| Formula | System | Theory | Remark | Polar soft-mode frequency ωSM along a [cm^-1] | Polar soft-mode frequency ωSM along b [cm^-1] | Soft-mode frequency along the c axis [cm^-1] | Ratio of the soft-mode dielectric strength to the ionic permittivity along a | Soft-mode fraction of the ionic dielectric constant along b | Ratio of the soft-mode dielectric strength to the ionic permittivity along c |
|---|---|---|---|---|---|---|---|---|---|
| perovskite SrTiO3:Zr (1 Zr_Ti per 4 f.u.) | (001)-oriented film under 0% biaxial strain, space group P1, pseudocubic setting with a ≤ b | LDA | the same calculation in r2SCAN+rVV10 missed its lab check; for one orientation of the dopants; the cell is polar, so this may be a frozen ferroelectric's response; its symmetry isn't settled; r2SCAN+rVV10 missed a lab check of how strain shifts anatase's soft mode; omits the quantum motion that keeps real SrTiO3 non-polar | 92 | 25 | 56 | 0.12 | 0.18 | 0.11 |
| anatase TiO2 with 4 Ti replaced by Ta and 1 Ti vacancy per 16 f.u. | minimum-energy configuration among those examined, symmetry C2, at zero applied stress, ideal anatase axes ordered a ≤ b | LDA | the same calculation in r2SCAN+rVV10 missed its lab check; functionals disagree on whether it's polar; the cell is polar, so this may be a frozen ferroelectric's response | 107 | 107 | 314 | 0.07 | 0.07 | 0.26 |
| perovskite phase of SrSnO3 | P21/c film in (111) orientation, strained -2% along both in-plane directions, a ≤ b ≤ c in the pseudocubic basis | LDA | the same calculation in r2SCAN+rVV10 missed its lab check; r2SCAN+rVV10 missed a lab check of how strain shifts anatase's soft mode | 152 | 234 | 234 | 0.19 | 0.16 | 0.16 |
| perovskite phase of CdSnO3 | SG Pnma, σij = 0, pseudocubic a ≤ b ≤ c | r2SCAN+rVV10 | this method missed its lab check | 302 | 302 | 64 | 0.26 | 0.26 | 0.77 |
| rutile-based superlattice of TiO2 and SnO2 layered parallel to the (100) plane | repeated bilayer of 2 and 2 cation planes, free of stress, Pc, expressed in the ideal rutile basis | r2SCAN+rVV10 | this method missed its lab check; the cell is polar, so this may be a frozen ferroelectric's response; undoped rutile TiO2 comes out much too soft | 228 | 215 | 111 | 0.15 | 0.16 | 0.42 |
| Ba3Sn2O7 (Ruddlesden-Popper) | stress-free I4/mmm crystal, undistorted RP cell directions, a no longer than b | LDA | the same calculation in r2SCAN+rVV10 missed its lab check | 126 | 126 | 151 | 0.22 | 0.22 | 0.40 |
| B1 MgO with 8 substitutional Ca on the Mg sublattice per 16-formula-unit supercell | one quasirandom arrangement, vanishing stress tensor, sp. gr. P1, pseudocubic directions labeled so that a ≤ b ≤ c | LDA | the same calculation in r2SCAN+rVV10 missed its lab check | 90 | 125 | 90 | 0.35 | 0.31 | 0.19 |
| B1 MgO with 2 substitutional Be on the Mg sublattice per 16-formula-unit supercell | one quasi-random cell, (001) film at 0% biaxial strain, space group Cm, pseudocubic axes a ≤ b | PBEsol | the same calculation in r2SCAN+rVV10 missed its lab check; r2SCAN+rVV10 missed a lab check of how strain shifts anatase's soft mode | 440 | 388 | 440 | 0.13 | 0.34 | 0.13 |
| Sr4Ti3O10 (Ruddlesden-Popper) | (001) film at -3% biaxial strain, space group Cmce, the ideal Ruddlesden-Popper cell's axes a ≤ b | r2SCAN+rVV10 | this method missed its lab check; the Ruddlesden-Popper cell can't hold tilts that may lower it; r2SCAN+rVV10 missed a lab check of how strain shifts anatase's soft mode | 206 | 206 | 110 | 0.16 | 0.16 | 0.12 |
| Sr3Ti2O7 (Ruddlesden-Popper) | (001) film at -3% biaxial strain, space group Ccce, the ideal Ruddlesden-Popper cell's axes a ≤ b | PBEsol | the same calculation in r2SCAN+rVV10 missed its lab check; r2SCAN+rVV10 missed a lab check of how strain shifts anatase's soft mode | 142 | 142 | 210 | 0.11 | 0.11 | 0.45 |
| Ta-substituted SrTiO3 perovskite (2 Ta replacing Ti, 1 Sr vacancy, 8-f.u. cell) | most favorable arrangement found, cell and ions relaxed, space group P2, referred to pseudo-cubic axes a ≤ b ≤ c | r2SCAN+rVV10 | this method missed its lab check; the cell is polar, so this may be a frozen ferroelectric's response; omits the quantum motion that keeps real SrTiO3 non-polar | 75 | 64 | 162 | 0.71 | 0.18 | 0.21 |
| anatase TiO2 with 1 Si for Ti in 8 formula units | stress-free, space group P-42m, the ideal anatase cell's axes a ≤ b | LDA | the same calculation in r2SCAN+rVV10 missed its lab check | 264 | 264 | 236 | 0.26 | 0.26 | 0.10 |
| anatase-phase TiO2 in which 1 Sc and 1 Ta replace Ti atoms in a cell of 16 formula units | lowest-energy configuration found, zero stress, space group Pmm2, ideal anatase axes a ≤ b | PBEsol | the same calculation in r2SCAN+rVV10 missed its lab check | 52 | 104 | 308 | 0.17 | 0.12 | 0.31 |
| Ruddlesden-Popper Sr3Ti2O7 with 2 Al for Ti and 1 O vacancy in 2 formula units | lowest arrangement found, stress-free, space group Cmmm, the ideal Ruddlesden-Popper cell's axes a ≤ b | r2SCAN+rVV10 | this method missed its lab check | 192 | 192 | 203 | 0.18 | 0.18 | 0.39 |
| TiO2 (rutile phase, 8-f.u. supercell, 1 Ti replaced with Ge) | film of Cm symmetry, (110) orientation, epitaxially clamped to RuO2, axes of the rutile aristotype, a ≤ b convention | PBEsol | the same calculation in r2SCAN+rVV10 missed its lab check; for one orientation of the dopants; the cell is polar, so this may be a frozen ferroelectric's response; r2SCAN+rVV10 missed a lab check of how strain shifts anatase's soft mode; undoped rutile TiO2 comes out much too soft | 33 | 33 | 104 | 0.29 | 0.29 | 0.80 |
| Ba3Zr2O7 (Ruddlesden-Popper) | (001) film at +2% biaxial strain, space group Cmcm, the ideal Ruddlesden-Popper cell's axes a ≤ b | r2SCAN+rVV10 | this method missed its lab check; r2SCAN+rVV10 missed a lab check of how strain shifts anatase's soft mode | 82 | 82 | 128 | 0.41 | 0.41 | 0.12 |
| rutile TiO2 with 2 Al_Ti and 1 V_O per 8-f.u. cell | lowest-energy configuration found, (001) film under +1% biaxial strain, space group Cm, ideal rutile axes with a ≤ b | r2SCAN+rVV10 | this method missed its lab check; r2SCAN+rVV10 missed a lab check of how strain shifts anatase's soft mode; undoped rutile TiO2 comes out much too soft | 261 | 261 | 134 | 0.15 | 0.15 | 0.35 |
| perovskite phase of YAlO3 | SG Pnma, σij = 0, pseudocubic a ≤ b ≤ c | LDA | the same calculation in r2SCAN+rVV10 missed its lab check | 233 | 240 | 240 | 0.62 | 0.32 | 0.32 |
| perovskite SrTiO3 with 1 Mg for Ti and 2 Nb for Ti in 8 formula units | lowest arrangement found, stress-free, space group P1, pseudocubic axes a ≤ b ≤ c | PBEsol | the same calculation in r2SCAN+rVV10 missed its lab check; the cell is polar, so this may be a frozen ferroelectric's response; its symmetry isn't settled; omits the quantum motion that keeps real SrTiO3 non-polar | 27 | 69 | 119 | 0.12 | 0.60 | 0.15 |
| In-substituted SrTiO3 perovskite (2 In replacing Ti, 1 O vacancy, 8-f.u. cell) | most favorable arrangement found, cell and ions relaxed, space group P1, referred to pseudo-cubic axes a ≤ b ≤ c | LDA | the same calculation in r2SCAN+rVV10 missed its lab check; the cell is polar, so this may be a frozen ferroelectric's response; omits the quantum motion that keeps real SrTiO3 non-polar | 163 | 44 | 44 | 0.14 | 0.17 | 0.14 |
| rutile TiO2 with 1 Al for Ti and 1 F for O in 8 formula units | lowest arrangement found, (110) film clamped to the lattice of SnO2, space group P1, the ideal rutile cell's axes a ≤ b | LDA | the same calculation in r2SCAN+rVV10 missed its lab check; the cell is polar, so this may be a frozen ferroelectric's response; r2SCAN+rVV10 missed a lab check of how strain shifts anatase's soft mode; undoped rutile TiO2 comes out much too soft | 65 | 65 | 65 | 0.23 | 0.19 | 0.14 |
| anatase TiO2 with 1 Si for Ti in 16 formula units | stress-free, space group P-4m2, the ideal anatase cell's axes a ≤ b | PBEsol | the same calculation in r2SCAN+rVV10 missed its lab check | 240 | 240 | 313 | 0.33 | 0.33 | 0.23 |
| Ba-substituted Ruddlesden-Popper Sr2TiO4 (2 Ba on Sr sites per 4 f.u.) | lowest arrangement found, stress-free, space group Pmma, the ideal Ruddlesden-Popper cell's axes a ≤ b | LDA | the same calculation in r2SCAN+rVV10 missed its lab check | 92 | 92 | 214 | 0.11 | 0.11 | 0.37 |
| rutile-type TiO2 with 2 substitutional Y on the Ti sublattice and 2 interstitial H per 8-formula-unit cell | lowest arrangement found, stress-free, space group Ima2, the ideal rutile cell's axes a ≤ b | r2SCAN+rVV10 | this method missed its lab check; undoped rutile TiO2 comes out much too soft | 222 | 222 | 135 | 0.55 | 0.55 | 0.30 |